Calculated properties

## BaNaBiTe₃ [P2₁/m]
PET-MAD-S 1.6 (machine-learned potential) results
remark: without LO-TO splitting
highest phonon wavenumber at q = 0 (without LO–TO splitting): 167 cm⁻¹

## InGe₃O₆H₃ [R3m]
MACE-MPA-0 (machine-learned potential) results
remark: doubtful: it relaxed to a cell whose proportions differ from the given one's by over 8%; without LO-TO splitting
highest phonon wavenumber at q = 0 (without LO–TO splitting): 3727 cm⁻¹

## BaSeP₂O₈ [C2/m]
MACE-MPA-0 (machine-learned potential) results
remark: without LO-TO splitting
highest phonon wavenumber at q = 0 (without LO–TO splitting): 1104 cm⁻¹

## NbMn₂S₆ [C2/m]
r²SCAN+rVV10 results
remark: without LO-TO splitting
highest phonon wavenumber at q = 0 (without LO–TO splitting): 393 cm⁻¹

## CaLaAu2Pb2 [P-3m1]
DFT (PBEsol) results
remark: without LO-TO splitting
highest phonon wavenumber at q = 0 (without LO–TO splitting): 190 cm⁻¹

## Hf3Pt5 [Pbam]
hybrid DFT (HSE06) results
remark: without LO-TO splitting
highest phonon wavenumber at q = 0 (without LO–TO splitting): 178 cm⁻¹

## Tl₂O (thallium(I) oxide), two-dimensional (2D) nanosheet
CHGNet 0.3.0+D3(BJ) (machine-learned potential) results
remark: without LO-TO splitting
highest phonon wavenumber at q = 0 (without LO–TO splitting): 125 cm⁻¹

## AuBe5-type UNi₅, +3% biaxial strain in the (111) plane
DFT (r2SCAN) results
remark: without LO-TO splitting
highest phonon wavenumber at q = 0 (without LO–TO splitting): 391 cm⁻¹